{"formula": "MgRuIn2", "sg": "Cmcm", "case": "Os substitutional on Ru, 1-in-6 replacement", "xc": "HSE", "electronic DOS in a window of about ±0.4 eV centered on the Fermi energy [states/eV per atom]": 0.259}